First-principles data

R3c LiNbO3(11-20) on P-1 HfZrO4(110) [baddeleyite (110)]
functional: r2SCAN+rVV10 with HSE06 band edges
valence band offset of LiNbO<sub>3</sub> with respect to HfZrO<sub>4</sub>: -0.681 eV
conduction band offset of LiNbO<sub>3</sub> with respect to HfZrO<sub>4</sub>: -1.01 eV

film of tetragonal GeO<sub>2</sub>(110) on tetragonal MgH<sub>2</sub>(110), lattice match 2
functional: r2SCAN+rVV10 with HSE06 band edges
valence band offset of GeO<sub>2</sub> with respect to MgH<sub>2</sub>: -0.157 eV
conduction band offset of GeO<sub>2</sub> with respect to MgH<sub>2</sub>: -1.29 eV

film of hexagonal InN(11-20) on orthorhombic BaTiO<sub>3</sub>(010)
functional: r2SCAN+rVV10 with HSE06 band edges
valence band offset of InN with respect to BaTiO<sub>3</sub>: 1.68 eV
conduction band offset of InN with respect to BaTiO<sub>3</sub>: -1.15 eV

film of monoclinic BiVO<sub>4</sub>(010) on cubic SrO(100)
functional: r2SCAN+rVV10 with HSE06 band edges
valence band offset of BiVO<sub>4</sub> with respect to SrO: 0.0172 eV
conduction band offset of BiVO<sub>4</sub> with respect to SrO: -1.62 eV

P63/mmc BN(0001) on Fm-3m PbTe(100)
functional: r2SCAN+rVV10 with HSE06 band edges
valence band offset of BN with respect to PbTe: -2.43 eV
conduction band offset of BN with respect to PbTe: 2.70 eV

film of cubic BaO(100) on cubic KCl(100)
functional: r2SCAN+rVV10 with HSE06 band edges
valence band offset of BaO with respect to KCl: 3.02 eV
conduction band offset of BaO with respect to KCl: -0.343 eV

I4/mmm Pr2O2Te(101) on P63/mmc MoTe2(0001)
functional: r2SCAN+rVV10 with HSE06 band edges
remark: 4f levels left out
valence band offset of Pr<sub>2</sub>O<sub>2</sub>Te with respect to MoTe<sub>2</sub>: 0.716 eV
conduction band offset of Pr<sub>2</sub>O<sub>2</sub>Te with respect to MoTe<sub>2</sub>: 1.75 eV

Fm-3m Li2Te(111) on Fm-3m Mg2Ge(111)
functional: r2SCAN+rVV10 with HSE06 band edges
valence band offset of Li<sub>2</sub>Te with respect to Mg<sub>2</sub>Ge: -1.84 eV
conduction band offset of Li<sub>2</sub>Te with respect to Mg<sub>2</sub>Ge: 0.660 eV

film of cubic NaCl(100) on tetragonal InGaP<sub>2</sub>(100) [zincblende (110)], lattice match 2
functional: r2SCAN+rVV10 with HSE06 band edges
valence band offset of NaCl with respect to InGaP<sub>2</sub>: -3.47 eV
conduction band offset of NaCl with respect to InGaP<sub>2</sub>: 1.44 eV

film of cubic KBr(100) on tetragonal InGaSb<sub>2</sub>(100) [zincblende (110)]
functional: r2SCAN+rVV10 with HSE06 band edges
valence band offset of KBr with respect to InGaSb<sub>2</sub>: -3.00 eV
conduction band offset of KBr with respect to InGaSb<sub>2</sub>: 2.40 eV

film of hexagonal ZnO(0001)A on rhombohedral Al<sub>4</sub>C<sub>3</sub>(0001)
functional: r2SCAN+rVV10 with HSE06 band edges
valence band offset of ZnO with respect to Al<sub>4</sub>C<sub>3</sub>: -1.68 eV
conduction band offset of ZnO with respect to Al<sub>4</sub>C<sub>3</sub>: -1.30 eV

film of cubic BaZrO<sub>3</sub>(100) on cubic PbS(100)
functional: r2SCAN+rVV10 with HSE06 band edges
valence band offset of BaZrO<sub>3</sub> with respect to PbS: -2.33 eV
conduction band offset of BaZrO<sub>3</sub> with respect to PbS: 1.90 eV

film of cubic KCl(110) on rhombohedral RbLaO<sub>2</sub>(0001), lattice match 3
functional: r2SCAN+rVV10 with HSE06 band edges
valence band offset of KCl with respect to RbLaO<sub>2</sub>: -4.51 eV
conduction band offset of KCl with respect to RbLaO<sub>2</sub>: -2.66 eV

Pcca BiGaO3(100) on Ia-3 Sc2O3(100)
functional: r2SCAN+rVV10 with HSE06 band edges
valence band offset of BiGaO<sub>3</sub> with respect to Sc<sub>2</sub>O<sub>3</sub>: 1.51 eV
conduction band offset of BiGaO<sub>3</sub> with respect to Sc<sub>2</sub>O<sub>3</sub>: -1.24 eV

film of trigonal Li<sub>2</sub>ZrF<sub>6</sub>(10-10) on rhombohedral Al<sub>2</sub>O<sub>3</sub>(01-12)
functional: r2SCAN+rVV10 with HSE06 band edges
valence band offset of Li<sub>2</sub>ZrF<sub>6</sub> with respect to Al<sub>2</sub>O<sub>3</sub>: -3.70 eV
conduction band offset of Li<sub>2</sub>ZrF<sub>6</sub> with respect to Al<sub>2</sub>O<sub>3</sub>: -2.92 eV

film of cubic CaO(100) on monoclinic MgWO<sub>4</sub>(010)
functional: r2SCAN+rVV10 with HSE06 band edges
valence band offset of CaO with respect to MgWO<sub>4</sub>: 1.63 eV
conduction band offset of CaO with respect to MgWO<sub>4</sub>: 2.12 eV